{"formula": "low-density non-crystalline InGaZnO4 (mass density 5.24 g/cm³)", "case": "O atom (bonded to 2 Ga and 1 Zn at 1.81 to 1.96 Å), defect-free, melt-quenched sample 6", "xc": "r²SCAN with semicore states", "remark": "such values missed their lab check; a learned potential made the glass", "oxygen-17 quadrupolar coupling C_Q [MHz]": 5.50}